Calculated properties

crystal & method & remark & log10 of the backward rate constant in s⁻¹ (300 °C, per site at unit coverages) \\
\hline
the reaction MoCp(CO)(NO)* → MoCp(CO)* + NO* on Mo(110) & harmonic transition-state theory on optB88-vdW//rev-vdW-DF2 & the same calculation in rev-vdW-DF2 missed its lab check on barriers; close to its periodic image, so may depend on the cell's size; an earlier saddle may be higher & 9.6 \\